crystal; space group; system; theory; remark; result
Nb2Rh5Pt5 (100); C2/m, #12; 10.4 Å thin film; HSE06; -; theoretical band gap 0.00 eV
CaPt2In; P6_3/mmc, #194; -; GGA-PBEsol; -; lowest Γ-point phonon frequency excluding acoustic modes (imaginary reported as negative) 52.32 cm-1
SrZnO2 (010); Pna2_1, #33; 10.8 Å thin film; MACE-MPA-0 (machine-learned potential); -; specific surface energy 0.66 J m-2
VGa3; I4/mmm; Hg substituting for Ga (site 2 of 2), 1 in 27; HISS; -; DOS within ~0.4 eV of EF 0.205 states/eV per atom
Zr6C5O; C2/m; (010) surface, 9.9 Å film; GGA-PBEsol; -; specific surface energy 3.98 J m-2
V2CdCl6; C2/m; -; r2SCAN+rVV10; not the ground state; "unit-cell edge length a 13.20 Å; b lattice parameter 3.678 Å; unit cell dimension c 8.619 Å; theoretical density 3.477 g/cm^3; avg. NN distance rNN 2.502 Å; angle between the a and c axes of the conventional cell 102.8 °"
Mg4Zn4S5Se3; P3m1, #156; neutral Vac_Zn center (site 1 of 4), 48-atom supercell; AM05; doubtful: the moment doesn't fit the electron count, so bands are partly filled on this k-mesh; "cell spin magnetic moment 1.556 μB; maximum local spin moment 0.195 μB"
rhombohedral KO3I (11-20); R3m, #160; 9.2 Å thin film; r²SCAN; -; "avg. NN distance rNN 2.012 Å; slab thickness d between the centres of the outermost atoms 8.168 Å; closest atom–atom distance 1.799 Å"
ZrWMo2S8; P-6m2, #187; -; GGA-PBEsol; -; DOS within ~0.4 eV of EF 0.145 states/eV per atom
V2NiCu (110); P4/mmm, #123; 5.3 Å thin film; r²SCAN; -; theoretical band gap 0.00 eV
Fe9Co2Pt; P4/mmm; neutral Co vacancy, 24-atom cell; HSEsol; -; "DOS within ~0.4 eV of EF 0.351 states/eV per atom; spin polarization around the Fermi energy -41.95 %; cell spin magnetic moment 59.56 μB; maximum local spin moment 3.246 μB"
AuIn8; I4/mmm; (100) surface, 19.6 Å film; BEEF-vdW; -; theoretical band gap 0.00 eV
Mn6Co5Ni (001); Immm, #71; 18.0 Å thin film; GGA-PBEsol; -; specific surface energy 2.77 J m-2
FeAlSi; I4mm, #107; -; WC; -; "DOS within ~0.4 eV of EF 0.409 states/eV per atom; spin polarization around the Fermi energy -16.02 %; maximum local spin moment 0.961 μB"
Zr4Al (001); I4/m, #87; 8.5 Å thin film; r²SCAN; -; "avg. NN distance rNN 2.950 Å; slab thickness d between the centres of the outermost atoms 6.379 Å; closest atom–atom distance 2.927 Å"
V4AgTe8 (001); F-43m, #216; 16.3 Å thin film; r²SCAN; -; specific surface energy 0.30 J m-2